{"compound": "Mg2NiPdO6", "space_group": "No. 146", "method": "LDA", "remark": "doubtful: it includes the strain energy of another functional's geometry", "E_f [eV/atom]": -1.80}
{"compound": "RbMnSe2", "space_group": "No. 15", "method": "SevenNet-0 (machine-learned potential)", "E_f [eV/atom]": -0.78}
{"compound": "MgBe2S3", "space_group": "No. 9", "method": "MS-PBEl", "E_f [eV/atom]": -1.18}
{"compound": "In2AlP2As", "space_group": "No. 139", "method": "HSE06", "remark": "doubtful: it includes the strain energy of another functional's geometry", "E_f [eV/atom]": -0.09}
{"compound": "Hf4GaO8", "space_group": "F-43m", "method": "MS1", "E_f [eV/atom]": -2.93}
{"compound": "ordered LaSc3Sb0.5As3.5", "space_group": "No. 44", "method": "SevenNet-l3i5 (machine-learned potential)", "E_f [eV/atom]": -1.31}
{"compound": "Cd3BeTe4", "space_group": "No. 160", "method": "r2SCAN", "E_f [eV/atom]": -0.47}
{"compound": "MgLi4P2", "space_group": "No. 136", "method": "MACE-MPA-0 (machine-learned potential)", "E_f [eV/atom]": -0.61}